Calculated properties

We ran HSE06 hybrid DFT on a (1 0 0)-oriented surface of WTa6C7 (#12) (9.8 Å film) (remark: doubtful: it includes the strain energy of another functional's geometry) and found that its surface energy is 2.3 J/m2.